With DFT-r2SCAN, we obtain for the niobium vanadium carbide NbVC<sub>2</sub> (space group Pmmn) (superlattice with 4/4 periodicity) a mean distance from V to its 6 nearest neighbours of 2.127 Å.